Simulation summary

reactant complex of the gas-phase ligand exchange ScCp3 + AlCl3 → ScCp2Cl + AlCpCl2, spin-zero state
functional: ωB97X-D3(BJ)
r_Sc–C (bond cleaved in the reaction): 2.51 Å
MBO(Sc–C) for the bond broken during the reaction: 0.96
r_Al–Cl (bond cleaved in the reaction): 2.12 Å
MBO(Al–Cl) for the bond broken during the reaction: 1.12
Sc-Cl internuclear distance for the bond formed in going from reactants to products: 5.79 Å
Mayer bond order of the Sc–Cl bond formed in the reaction: 0.00